First-principles data

Task: estimate the r2SCAN result for WPO5 (space group C2/c).
Answer: theoretical bandgap 0.00 eV

Q: What does LDA give for ScPtAuCu (space group #47) ((001)-plane biaxial strain: +1.5%)?
A: The theoretical bandgap is 0.00 eV.